{"formula": "melt-quenched amorphous InGaZnO4 (quench rate 3 K/ps)", "case": "In atom (neighbours O at 2.08, 2.22, 2.29, 2.38 and 2.39 Å; H at 1.79 Å; nearest metal Ga at 3.02 Å; 1.79 Å from the defect) at interstitial H (charge -1; as H on metal; nearest metals In at 1.8 Å, Ga at 2.1 Å, Ga at 2.6 Å, Ga at 2.8 Å and Ga at 2.8 Å)", "xc": "HSE06 on r2SCAN geometries", "remark": "such values missed their lab check, which had only other elements; a learned potential made the glass; usually not the lowest form at this charge; includes a lasting rearrangement of the glass", "C_Q (e²qQ/h) of ¹¹⁵In [MHz]": -416, "asymmetry η_Q of the quadrupole coupling tensor": 0.45}